TaCr2Co5 (Cmmm) / DFT (r2SCAN) / formation energy: 0.29 eV/atom
Bi5GeS5 (C2/m) / DFT (LDA) / formation energy: -0.25 eV/atom